{"formula": "tetragonal Ti2CrPtN", "sg": "P4/mmm, no. 123", "xc": "r²SCAN", "CIELAB lightness L*": 76, "a*": -1, "colour coordinate b*": 1, "CIELAB chroma C*": 1}
{"formula": "simple cubic tin", "xc": "r²SCAN", "CIELAB lightness L*": 97, "a*": 0.00, "colour coordinate b*": 1, "CIELAB chroma C*": 1}
{"formula": "monoclinic SrHg2Sn2", "sg": "C2/m, no. 12", "xc": "r²SCAN", "CIELAB lightness L*": 82, "a*": 1, "colour coordinate b*": -2, "CIELAB chroma C*": 2}
{"formula": "Au2Al", "sg": "Pnma", "xc": "r²SCAN", "CIELAB lightness L*": 85, "a*": 1, "colour coordinate b*": 0.00, "CIELAB chroma C*": 1}
{"formula": "orthorhombic LaSc2Zr", "sg": "Pmmm, no. 47", "xc": "r²SCAN", "CIELAB lightness L*": 80, "a*": 1, "colour coordinate b*": 1, "CIELAB chroma C*": 2}
{"formula": "tetragonal Y2Cu4Ga3Al", "sg": "P-4m2, no. 115", "xc": "r²SCAN", "CIELAB lightness L*": 75, "a*": 16, "colour coordinate b*": 8, "CIELAB chroma C*": 18}
{"formula": "tetragonal FeCoP", "sg": "P4/nmm, no. 129", "xc": "r²SCAN", "CIELAB lightness L*": 81, "a*": -2, "colour coordinate b*": 0.00, "CIELAB chroma C*": 2}
{"formula": "YScAgAu", "sg": "F-43m", "xc": "r²SCAN", "CIELAB lightness L*": 73, "a*": 2, "colour coordinate b*": 34, "CIELAB chroma C*": 34}
{"formula": "Zr2PtZn", "sg": "Amm2", "xc": "r²SCAN", "CIELAB lightness L*": 79, "a*": 1, "colour coordinate b*": 8, "CIELAB chroma C*": 8}
{"formula": "hexagonal BaSrNi4Si2", "sg": "P-6m2, no. 187", "xc": "r²SCAN", "CIELAB lightness L*": 74, "a*": -1, "colour coordinate b*": -1, "CIELAB chroma C*": 1}
{"formula": "rhombohedral La3Ir7Zn2", "sg": "R-3m, no. 166", "xc": "r²SCAN", "CIELAB lightness L*": 83, "a*": 0.00, "colour coordinate b*": 4, "CIELAB chroma C*": 4}
{"formula": "tetragonal Mg2ZrIn4Sn", "sg": "I4/mmm, no. 139", "xc": "r²SCAN", "CIELAB lightness L*": 88, "a*": -1, "colour coordinate b*": 1, "CIELAB chroma C*": 1}
{"formula": "ZrTi", "sg": "Amm2", "xc": "r²SCAN", "CIELAB lightness L*": 82, "a*": -1, "colour coordinate b*": 0.00, "CIELAB chroma C*": 1}
{"formula": "hexagonal Zr3Cu3Al2", "sg": "P-62m, no. 189", "xc": "r²SCAN", "CIELAB lightness L*": 78, "a*": -4, "colour coordinate b*": 4, "CIELAB chroma C*": 5}
{"formula": "Pd2PtB", "sg": "Imm2", "xc": "r²SCAN", "CIELAB lightness L*": 81, "a*": 2, "colour coordinate b*": 6, "CIELAB chroma C*": 6}
{"formula": "orthorhombic Sc3AlO", "sg": "Cmmm, no. 65", "xc": "r²SCAN", "CIELAB lightness L*": 77, "a*": 0.00, "colour coordinate b*": 0.00, "CIELAB chroma C*": 0.00}
{"formula": "MgHf2Rh4Sn", "sg": "R-3m", "xc": "r²SCAN", "CIELAB lightness L*": 70, "a*": 7, "colour coordinate b*": -1, "CIELAB chroma C*": 7}
{"formula": "tetragonal ScGeO", "sg": "P4/nmm, no. 129", "xc": "r²SCAN", "CIELAB lightness L*": 81, "a*": -1, "colour coordinate b*": -1, "CIELAB chroma C*": 1}
{"formula": "HfNiRhSn", "sg": "F-43m", "xc": "r²SCAN", "CIELAB lightness L*": 73, "a*": 1, "colour coordinate b*": 0.00, "CIELAB chroma C*": 1}
{"formula": "tetragonal Zr2NiRhCu2In2", "sg": "P-4m2, no. 115", "xc": "r²SCAN", "CIELAB lightness L*": 73, "a*": 3, "colour coordinate b*": -3, "CIELAB chroma C*": 4}
{"formula": "orthorhombic NiBiAs", "sg": "Pmn21, no. 31", "xc": "r²SCAN", "CIELAB lightness L*": 83, "a*": 0.00, "colour coordinate b*": 2, "CIELAB chroma C*": 2}
{"formula": "orthorhombic Y4BS3", "sg": "Cmmm, no. 65", "xc": "r²SCAN", "CIELAB lightness L*": 61, "a*": 8, "colour coordinate b*": 14, "CIELAB chroma C*": 16}
{"formula": "trigonal Zr2Pd3In", "sg": "P-3m1, no. 164", "xc": "r²SCAN", "CIELAB lightness L*": 70, "a*": 4, "colour coordinate b*": 3, "CIELAB chroma C*": 5}
{"formula": "orthorhombic CaPdZn2", "sg": "Pnma, no. 62", "xc": "r²SCAN", "CIELAB lightness L*": 82, "a*": 2, "colour coordinate b*": 5, "CIELAB chroma C*": 6}
{"formula": "cubic V6FeIn", "sg": "Pm-3, no. 200", "xc": "r²SCAN", "CIELAB lightness L*": 83, "a*": 1, "colour coordinate b*": 3, "CIELAB chroma C*": 3}
{"formula": "Ti2CuBi3", "sg": "P-4m2", "xc": "r²SCAN", "CIELAB lightness L*": 80, "a*": -3, "colour coordinate b*": -1, "CIELAB chroma C*": 3}
{"formula": "monoclinic Sr2Cu3Ga2", "sg": "C2/m, no. 12", "xc": "r²SCAN", "CIELAB lightness L*": 79, "a*": -1, "colour coordinate b*": 6, "CIELAB chroma C*": 6}
{"formula": "tetragonal Y2Rh5InGa2", "sg": "P4/mbm, no. 127", "xc": "r²SCAN", "CIELAB lightness L*": 79, "a*": -1, "colour coordinate b*": 12, "CIELAB chroma C*": 12}
{"formula": "hexagonal Y3N2S", "sg": "P63/mmc, no. 194", "xc": "r²SCAN", "CIELAB lightness L*": 52, "a*": 16, "colour coordinate b*": 18, "CIELAB chroma C*": 24}
{"formula": "tetragonal CaIrPtSi2", "sg": "I-4m2, no. 119", "xc": "r²SCAN", "CIELAB lightness L*": 77, "a*": -1, "colour coordinate b*": 15, "CIELAB chroma C*": 15}
{"formula": "tetragonal YSc2Cu3", "sg": "P4/mmm, no. 123", "xc": "r²SCAN", "CIELAB lightness L*": 70, "a*": -1, "colour coordinate b*": 12, "CIELAB chroma C*": 12}
{"formula": "orthorhombic HfNiPd", "sg": "Amm2, no. 38", "xc": "r²SCAN", "CIELAB lightness L*": 76, "a*": 1, "colour coordinate b*": 3, "CIELAB chroma C*": 3}